PBEsol, at the ground state's structure predicts that YOF [P21/c] has an estimated energy of the trivalent cerium 5d state below the bottom of the conduction band of 0.64 eV.

PBE surface energies in the Wulff construction predicts that TaMo (B2) with the Mo-richness parameter set to 0.8 has a percentage of {100} facets of 6.85 %.

r2SCAN predicts that interstitial He in Ti5Nb5Ge6 [Amm2] has a binding energy of a single interstitial He atom of -2.11 eV, a relaxation volume Ω_rel of an interstitial helium atom of 4.3 Å3 and a change in the cell's net magnetic moment due to a single helium interstitial of 0.00 μ_B.

r2SCAN+rVV10 predicts that the cesium nickel ruthenium arsenide Cs3Ni2Ru4As6 [Immm, No. 71] has a density ρ of 6.59 g/cc, a cohesive energy (E_coh) of 4.37 eV per atom and a density of states at the Fermi energy of 0.183 per eV per atom.